Simulation summary

- K2AlInSb2 (potassium aluminum indium antimonide) (P21/m, monoclinic), (4+4) SL: PET-OMAD-S (machine-learned potential) V/N 33.8 Å³/atom
- Ta2WMn intermetallic (P4/mmm, tetragonal): revTPSS DOS within ~0.4 eV of EF 0.569 states/eV per atom
- W2CoNi (I4/mmm): LDA DOS within ~0.4 eV of EF 0.815 states/eV per atom, highest Γ-point phonon frequency of the simulation cell 237.1 cm⁻¹, largest atomic spin magnetic moment 0.000 μB
- Hf2Zr2CuZnGa2 (R-3m), 2 + 2 superlattice: LDA (remark: doubtful: it includes the strain energy of another functional's geometry) E_form -0.33 eV/atom
- Sc2InS (scandium indium sulfide) (P63/mmc, hexagonal): LDA (VWN) DOS within ~0.4 eV of EF 0.564 states/eV per atom
- V3Mo3Si2 (vanadium molybdenum silicide) (R32, rhombohedral), (1+1) SL: PET-OMAD-S (machine-learned potential) V/N 13.4 Å³/atom
- ZrNi2SiGe (P4/mmm, tetragonal), (2+2) SL: PBEsol E_form -0.77 eV/atom
- Ni3Bi (Pm-3m): PBEsol V/N 13.4 Å³/atom
- LaYAl2O6 (lanthanum yttrium aluminum oxide) (P4/mmm, tetragonal), (2+2) SL: HSE06 optical absorption threshold at 10 per micron 6.521 eV, reflectivity at 589 nm 10.86 %, 589 nm refractive index 1.983, k (589 nm) 0.000, 193 nm refractive index 2.559, k (193 nm) 0.136
- GdIr3C (gadolinium iridium carbide) (Pm-3m, cubic): r2SCAN total magnetic moment per atom 1.40 μB/atom
- Cu2AlGaO4 (copper aluminum gallium oxide) (P-3m1, trigonal), (1+1) SL: PBEsol Debye temperature derived from elastic moduli 539.6 K
- Sc4Ru2LiCu (P4/mmm), 1 + 1 superlattice: r2SCAN theoretical band gap 0.00 eV
- ordered Sn0.5Ge0.5Se2 (I-4, tetragonal), (1+1) SL: evGW@r2SCAN median energy of optical transitions 6.144 eV
- inverse Heusler Fe2CoSi (F-43m): RPA@PBEsol (remark: doubtful: it includes the strain energy of another functional's geometry) E_form -0.30 eV/atom
- KNaNb2O6 (potassium sodium niobium oxide) (P4/mmm, tetragonal), (1+1) SL: PBEsol V/N 12.5 Å³/atom
- VAu2 (C2/m): r2SCAN DOS within ~0.4 eV of EF 0.775 states/eV per atom
- CoNiIr4Si4 (cobalt nickel iridium silicide) (P-3m1, trigonal), (2+2) SL: OFR2 theoretical band gap 0.00 eV
- cubic perovskite KCdF3: BLYP+D3(BJ) (remark: doubtful: it includes the strain energy of another functional's geometry) E_form -2.65 eV/atom
- InGaAl2Sb2As2 (P222, orthorhombic), (2+2) SL: PET-OMAD-S (machine-learned potential) E_form 0.00 eV/atom
- PdGa intermetallic (Pm-3m, cubic): rev-vdW-DF2 bulk modulus B0 140 GPa
- TiNbPd4Al2 intermetallic (P-3m1, trigonal), (2+2) SL: r2SCAN E_form -0.61 eV/atom
- La2Lu2Ge2O (I4/mmm): LDA DOS within ~0.4 eV of EF 0.749 states/eV per atom
- Co4Fe (R-3m): r2SCAN E_form -0.02 eV/atom
- RuPt4Au intermetallic (Amm2, orthorhombic): HSE06 theoretical band gap 0.00 eV
- La2ScGaC (lanthanum scandium gallium carbide) (P4/mmm, tetragonal): OFR2 DOS within ~0.4 eV of EF 0.633 states/eV per atom
- CuAgAlFeS4 (P2, monoclinic), (2+2) SL: SevenNet-l3i5 (machine-learned potential) (remark: not the ground state) E_form -0.51 eV/atom
- Ti4MnCr intermetallic (Cmme, orthorhombic), (2+2) SL: PBEsol total magnetic moment per atom 0.10 μB/atom
- ZrSi2-type HfGe2: PBEsol DOS within ~0.4 eV of EF 0.292 states/eV per atom
- GaTeSiAs, sheet, parallel bilayer, Te-on-Te stacking: r2SCAN+D3(BJ) (remark: doubtful) electron affinity χ 4.49 eV
- In2Al2PNSb2 (Pmm2, orthorhombic), (1+1) SL: r2SCAN+rVV10 DOS within ~0.4 eV of EF 0.166 states/eV per atom
- Rh2BiSbS2 (P21, monoclinic), (4+4) SL: PBEsol (remark: doubtful) directional harmonic mean hole mass ⟨1/mh*⟩⁻¹ 0.398 m_0
- Rh4Co2Al3Pt3 intermetallic (Cmmm, orthorhombic), (1+1) SL: PBEsol E_form -0.40 eV/atom